Computed values

pristine Cu₂O(111), surface Cu atom (bonded to O; 2.9 Å below the adsorbate-free surface's top heavy atom; one of 3 alike) beside reacted AlMe2(OiPr) (split into C4H10AlO (on Cu and O) and CH3 (on O)), coverage 0.81 per nm² by r2SCAN ΔSCF on r2SCAN+rVV10 geometries (remark: its lab check passed, but had no case like this; another termination may be more stable; the surface is metastable, as it has a lower form; includes a rearrangement of the slab; its calibration, in a metal, may not carry over; other products may be lower; less sure for a transition metal in a compound) => Cu 2p3/2 core-level binding energy (CLBE, from the surface's pre-adsorption vacuum level, aligned to one measured peak) 937.58 eV
bare (100)-oriented copper surface, surface Cu atom (bonded to 8 Cu, and to Cl of the adsorbate; 0.1 Å above the adsorbate-free surface's top heavy atom; one of 6 alike) beside reacted Si2Cl6 (split into Cl5Si2 (on Cu) and Cl (on Cu)), coverage 0.99 per nm² by r2SCAN ΔSCF on r2SCAN+rVV10 geometries (remark: its lab check passed, but had no case like this; other products may be lower) => Cu 2p3/2 BE (vs. EF, one-point calibration to experiment) 932.50 eV, XPS chemical shift of Cu 2p3/2 from the substrate component -0.31 eV, initial-state component of the Cu 2p3/2 binding energy shift with respect to the substrate line -0.59 eV, ΔBE_final(Cu 2p3/2) vs. substrate peak 0.28 eV